{"compound": "non-crystalline HfO₂ with 6.7 surface OH groups per square nanometer", "system": "reaction Hf(NMe2)4 → HfC8H24N4(H)* (in which the surface's O-H bond parts, with what it took from the surface in brackets; Hf(NMe2)4 = tetrakis(dimethylamido)hafnium) at a full inhibitor layer of 1,2-ethanedithiol (bound by ethanedithiol + OH* → C2H5S2* + H2O; 3.3 per nm²), 1.19 nm² supercell", "method": "r²SCAN+rVV10", "remark": "one patch of a glass that a learned potential made", "interatomic distance between the reacting nitrogen and hydrogen atoms at the transition state [Å]": 1.41, "interatomic distance between the reacting oxygen and hydrogen atoms at the transition state [Å]": 1.18}